{"formula": "Sn2Ge2S3Se5", "sg": "Pm", "xc": "HSE06+D3", "calculated energy band gap [eV]": 1.05}
{"formula": "orthorhombic SiZnZr2", "sg": "Amm2", "xc": "r2SCAN+D3(BJ)", "calculated energy band gap [eV]": 0.00}
{"formula": "tetragonal As3Mg4Rb", "sg": "P4/mmm", "xc": "DD-RSH-CAM", "calculated energy band gap [eV]": 1.98}
{"formula": "tetragonal Nb3Ni8Rh4W", "sg": "I4/mmm", "xc": "HSE", "calculated energy band gap [eV]": 0.00}
{"formula": "tetragonal VW2(001)", "sg": "I4/mmm", "case": "film thickness 13.9 Å", "xc": "HSE", "calculated energy band gap [eV]": 0.00}
{"formula": "trigonal CdPb2SeTe2", "sg": "P3m1", "xc": "r²SCAN", "calculated energy band gap [eV]": 0.53}
{"formula": "Fe2Co3Ni2", "sg": "C2/m", "case": "(100) surface, 7.7 Å film", "xc": "HSE", "calculated energy band gap [eV]": 0.00}
{"formula": "trigonal CaO6SeSn", "sg": "P312", "xc": "HSE", "calculated energy band gap [eV]": 4.17}